| Compound | Space group | Theory | DOS near EF (about ±0.2 eV) [states/eV per atom] |
|---|---|---|---|
| TiMoCo6 | P-6m2 | SCAN | 0.750 |